DFT results

Crystal & Symmetry & Case & Method & Result \\
\hline
IrPt$_2$PdSi$_4$ & #6 & +2% equibiaxial strain in (001) & r2SCAN & longest Pd bond length in the first coordination shell 2.934 Å; strain component in the direction normal to (001) -1.699 % \\
PtPdSi2 & Pmn21 & +1.6% uniaxial strain along [100] & PBEsol & longest Pd bond length in the first coordination shell 2.897 Å; average transverse strain -0.606 % \\
Pd2Ni2SiGe3 & Pm & -2% biaxial strain in the (001) plane & PBEsol & longest Pd bond length in the first coordination shell 2.915 Å; strain component in the direction normal to (001) 2.406 % \\
PtPd$_2$NiSi$_4$ & #6 & +2% strain applied along the [100] axis & PBEsol & longest Pd bond length in the first coordination shell 2.889 Å; average transverse strain -0.706 % \\
PdNiGe2 & P21/m & +4.5% biaxial strain in the (010) plane & PBE & longest Pd bond length in the first coordination shell 3.050 Å; strain component in the direction normal to (010) -6.776 % \\
PdPtNi$_2$O$_4$ & #12 & -2.4% equibiaxial strain in (100) & LDA & longest Pd bond length in the first coordination shell 1.975 Å; strain component in the direction normal to (100) 1.468 % \\
La$_2$PdCoSi$_4$ & #38 & - & PBEsol & longest Pd bond length in the first coordination shell 2.503 Å \\
ordered PdGe$_{0.5}$Si$_{0.5}$ & #26 & +1% strain applied along the [001] axis & PBEsol & longest Pd bond length in the first coordination shell 2.947 Å; average transverse strain -0.376 % \\
Pd$_2$Ag$_7$Cu$_3$Sn$_4$ & #6 & -3.6% strain applied along the [001] axis & PBEsol & longest Pd bond length in the first coordination shell 3.083 Å; average transverse strain 1.571 % \\
Co$_6$Pd & #12 & -2% equibiaxial strain in (100) & PBEsol & longest Pd bond length in the first coordination shell 2.529 Å; strain component in the direction normal to (100) 2.221 % \\
VPd$_3$Ni$_2$SiGe$_2$ & #6 & +1.2% equibiaxial strain in (001) & PBEsol & longest Pd bond length in the first coordination shell 3.149 Å; strain component in the direction normal to (001) -1.840 % \\
SrPdGa$_3$ & #63 & +3% strain applied along the [100] axis & r2SCAN & longest Pd bond length in the first coordination shell 2.578 Å; average transverse strain -0.855 % \\
PdAu$_3$ & #12 & +2.4% equibiaxial strain in (100) & PBE & longest Pd bond length in the first coordination shell 3.037 Å; strain component in the direction normal to (100) -2.696 % \\
Fe$_2$CoPd$_2$Ni$_3$ & #12 & +0.8% equibiaxial strain in (010) & PBEsol & longest Pd bond length in the first coordination shell 2.576 Å \\
PdRuFe$_4$ & #67 & +1.2% equibiaxial strain in (001) & PBE & longest Pd bond length in the first coordination shell 3.072 Å; strain component in the direction normal to (001) -0.899 % \\
Fe$_3$Co$_8$Pd & #10 & -2% equibiaxial strain in (010) & PBEsol & longest Pd bond length in the first coordination shell 2.547 Å; strain component in the direction normal to (010) 2.536 % \\
PdAuSn$_8$ & #21 & +2% equibiaxial strain in (001) & PBEsol & longest Pd bond length in the first coordination shell 2.810 Å; strain component in the direction normal to (001) -1.723 % \\
Fe$_2$Pt$_3$PdNi$_2$ & #25 & -0.8% strain applied along the [001] axis & PBEsol & longest Pd bond length in the first coordination shell 2.741 Å; average transverse strain 0.308 % \\
PdNi$_2$ & #71 & +1.5% strain applied along the [001] axis & PBE & longest Pd bond length in the first coordination shell 2.652 Å \\
RuPdGe$_2$ & #31 & -1.5% equibiaxial strain in (100) & r2SCAN & longest Pd bond length in the first coordination shell 2.569 Å; strain component in the direction normal to (100) 1.771 % \\
Pd$_3$Ni$_5$ & #6 & +1.2% equibiaxial strain in (001) & PBEsol & longest Pd bond length in the first coordination shell 2.764 Å; strain component in the direction normal to (001) -1.133 % \\
Ag$_2$PdO$_2$ & #71 & P = 2 GPa & PBE & longest Pd bond length in the first coordination shell 2.057 Å; volume change -2.459 % \\
MnP-type palladium monogermanide & - & - & PBEsol & longest Pd bond length in the first coordination shell 2.953 Å \\
Pd3HgCd3Sn & Pm & +1% biaxial strain in the (100) plane & PBE & longest Pd bond length in the first coordination shell 3.440 Å; strain component in the direction normal to (100) -0.789 % \\